First-principles data

collision-limit rate theory on ωB97M-V//ωB97X-D3(BJ) gives Hf(NH2)2F2 + NH3 → Hf(NH2)3F + HF (gas-phase protonolysis) (remark: this method missed its lab check on rates; no saddle was found, and the real rate may be far lower) a log10 of an upper bound on the reaction probability per collision (100 °C, high-pressure limit) of -16.5, a log10 of an upper bound on the reaction probability per collision (200 °C, high-pressure limit) of -13.0, a log10 of an upper bound on the reaction probability per collision (300 °C, high-pressure limit) of -10.8 and a log10 of an upper bound on the reaction probability per collision (400 °C, high-pressure limit) of -9.1.

harmonic transition-state theory on rev-vdW-DF2 gives *CH3C(CH2)CH3 → *CH3C(CH)CH3 + *H over Ni(111) (remark: this method missed its lab check on barriers) a log10 of the forward rate constant in s⁻¹ (200 °C) of 8.3, a log10 of the forward rate constant in s⁻¹ (300 °C) of 9.1, a log10 of the forward rate constant in s⁻¹ (400 °C) of 9.8, a log10 of the backward rate constant in s⁻¹ (300 °C, per site at unit coverages) of 8.1 and a log10 of the reaction probability per collision from the gas (300 °C) of 0.0.